Calculated properties

compound & symmetry & case & theory & remark & result \\
\hline
reaction Re(OH)4(g) + e⁻ → Re(OH)3⁻(g) + OH(g) & - & - & r2SCAN-D4//ωB97X-D3(BJ) & not checked against measurements & 0 K thermochemical limit for the reaction 2.99 eV \\
rocksalt LaTe & Fm-3m & structure optimized with r2SCAN & PBEsol & without dispersion, so weakly bound layers or chains may lie too far apart & areal ballistic conductance for transport normal to the (001) plane 0.495 ×10¹⁵ S/m²; areal ballistic conductance for transport normal to the (110) plane 0.539 ×10¹⁵ S/m²; areal ballistic conductance for transport normal to the (111) plane 0.554 ×10¹⁵ S/m² \\
bare TiO2-terminated tetragonal SrTiO3(001) & - & etch step SF4(g) → F (on 1 Ti) + SF3 (on 1 O and 1 Ti) (SF4 breaking its S-F bond), surface area of 1.21 nm² per cell & r2SCAN+rVV10 & not checked against measurements & reaction energy relative to the separated reactants -1.95 eV \\
BHCl on the (110) surface of molybdenum & - & - & rev-vdW-DF2 & - & net Bader charge of the adsorbate -0.73 e; adsorption-induced work function shift Δφ for a surface area of 1.12 nm² per adsorbate -0.08 eV; ω_max of the adsorbate (harmonic) 1979 cm⁻¹ \\